Computed values

Calculations on AuCu2Sn4 (space group R-3m) with r²SCAN yield a N(E) within ~0.2 eV of E_F of 0.372 states/eV per atom. Calculations on PdV2Te6 (space group C2/m) with r²SCAN+rVV10 yield a N(E) within ~0.2 eV of E_F of 0.615 states/eV per atom, a spin polarization near E_F of 55.57 % and a highest spin moment of any atom of 1.832 μ_B. With PBEsol, we obtain for F8Ni2Pt(110) (space group C2/m) (10.8 Å thick layer) (remark: not the ground state) a surface energy of 0.92 J/m². With r²SCAN, we obtain for Te_V in gurimite (barium orthovanadate) (doped with 12.5% tellurium) a lattice constant a of 5.856 Å, a lattice constant c of 21.24 Å, an average distance from the dopant site to its 4 nearest neighbors of 1.900 Å and a ΔV/V (per-atom volumes) of 1.783 %. With OFR2, we obtain for neutral Au_Ga (site 2 of 2) in AuGa3Sc4 (space group P4/mmm) (32-atom supercell) a N(E) within ~0.4 eV of E_F of 0.632 states/eV per atom. Calculations on In3Mg3NiRh2(10-10) (space group P-62m) (6.5 Å thick layer) with HSE06 (remark: doubtful) yield a WF of 4.08 eV. With MACE-MPA-0 (machine-learned potential), we obtain for Cu4NiPt5 (space group P4/mmm) a mean atomic volume of 13.8 Å³/atom. Calculations on Te_Mg in lithium niobate-type magnesium titanate (substituted fraction x = 1/8) with PBEsol+SOC yield a M_tot per cell of 1.997 μ_B, a highest spin moment of any atom of 0.364 μ_B and a highest atom-resolved orbital moment m_L in absolute value of 0.011 μ_B. With HSE06, we obtain for AlMoRu (space group I4mm) a N(E) within ~0.2 eV of E_F of 0.394 states/eV per atom and a Fermi-surface average of v_F of 5.560 10⁵ m/s. With PET-OMat-S (machine-learned potential), we obtain for AuCo2Sc4 (space group R-3m) a mean atomic volume of 18.3 Å³/atom. With PBEsol, we obtain for Al5TaTi4 (space group P2/m) a bulk elastic modulus of 130 GPa. With PBEsol, we obtain for the (100) surface of MgHg2Zn2Se5 (space group I-4m2) (8.3 Å film) a computed band-gap energy of 1.16 eV. Calculations on orthorhombic sodium tetrafluoroborate(100) (3.4 Å thick layer) with PBEsol yield a computed minimum vertical band gap of 7.622 eV. With r²SCAN, we obtain for neutral Va_Sc in Pt2ScZn (space group P4/mmm) (32-atom supercell) a N(E) within ~0.4 eV of E_F of 0.290 states/eV per atom. With HSE06, we obtain for the (100) surface of Y4SiGeS2 (space group I-4m2) (14.1 Å film) a WF of 3.82 eV. Calculations on neutral B_Pt (6-fold site) in B2BaLaPt8 (space group P6/mmm) (36-site supercell, all Δμ = 0 relative to the elemental phases) with HSE06 (remark: doubtful: it includes the strain energy of another functional's geometry) yield an E_f of 2.02 eV. With DD-RSH-CAM, we obtain for Ru substituting for Zn in chalcopyrite ZnSiP2 (space group I-42d) (6.25% Ru) a computed ε(lowest unoccupied) − ε(highest occupied) of 0.999 eV, a M_tot per cell of 2 μ_B and a highest spin moment of any atom of 1.114 μ_B. Calculations on ordered Cd0.25Hg0.25Zn0.5S (space group P-42m) with r²SCAN yield a lattice constant a of 5.598 Å and a lattice constant c of 5.733 Å. With HSE06, we obtain for a neutral Li interstitial in Cu2Ti3O8 (space group C2/m) (26-atom cell, from the pure elements) (remark: not the ground state; doubtful: it includes the strain energy of another functional's geometry) an E_f of -1.95 eV. With r²SCAN+rVV10, we obtain for germanium diiodide (space group P63mc) a hole eff. mass (directional harmonic avg.) of 1.374 m_e. Calculations on neutral Va_Co in filled skutterudite Co4Sb12Sn (34-atom supercell) with r²SCAN yield a N(E) within ~0.4 eV of E_F of 0.373 states/eV per atom. Calculations on LiN2U (space group I41/amd) with PBEsol yield a N(E) within ~0.4 eV of E_F of 0.929 states/eV per atom, a spin polarization near E_F of 65.87 % and a highest spin moment of any atom of 0.797 μ_B. Calculations on Ge2Ru2Yb (space group I4/mmm) with HSE06 yield a computed band-gap energy of 0.00 eV. With HSE06, we obtain for H4K2Mg(100) (space group I4/mmm) (10.0 Å thick layer) a separation of the film's two opposite outermost atomic planes of 8.184 Å and a shortest interatomic distance d_min of 1.931 Å.